When an extra Mn atom in amorphous Si2N2O (charge +2, mean over cells' lowest sites) is calculated with r2SCAN (remark: this method missed its lab check; a learned potential made the glass; the guest binds to a flaw of the glass in some cells), the nearest-neighbor distance of Mn is 1.97 Å.